Calculated properties

r2SCAN+rVV10 gives the point defect Fe$_{\mathrm{Ti}}$ in trirutile lithium hexafluorotitanate (1 of 4 replaced) a substitution energy E$_{sub}$ of 7.58 eV.
PBEsol gives Pt substituting for Cu in Heusler ScCu2In in Fm-3m (1 in 16) a substitution energy E$_{sub}$ of -1.09 eV.
r²SCAN gives the point defect Y$_{\mathrm{Hf}}$ (6-fold site) in Hf$_2$S$_2$SeTe in No. 156 (1 of 8 replaced) (remark: doubtful: it includes the strain energy of another functional's geometry) a substitution energy E$_{sub}$ of -0.30 eV.
r²SCAN gives the point defect O$_{\mathrm{N}}$ (site 5 of 5) in YSc$_3$InN$_5$ in No. 160 (1 of 20 replaced) a substitution energy E$_{sub}$ of -2.95 eV.
LDA predicts that B substituting for C in rock-salt HfC in Fm-3m (1 in 16) has a substitution energy E$_{sub}$ of 1.26 eV.
PBE predicts that Ta substituting for Ti in TiAl2 in Cmmm (1 in 12) (remark: doubtful: it includes the strain energy of another functional's geometry) has a substitution energy E$_{sub}$ of 0.47 eV.
PBE gives the point defect Ag$_{\mathrm{Au}}$ (next to 5 In and 3 Sb) in Au$_2$In$_3$Sb in No. 160 (1 of 8 replaced) (remark: doubtful: it includes the strain energy of another functional's geometry) a substitution energy E$_{sub}$ of 0.37 eV.
PW91 predicts that the point defect Ge$_{\mathrm{In}}$ in half-Heusler LiInSn (1 of 8 replaced) (remark: doubtful: it includes the strain energy of another functional's geometry) has a substitution energy E$_{sub}$ of 0.68 eV.